Computed values

tetragonal Au₃Mn (I4/mmm, #139) was studied in r2SCAN meta-GGA, where its sizes of spin moments (with spin-orbit coupling, Mn) equals 4.35 μB.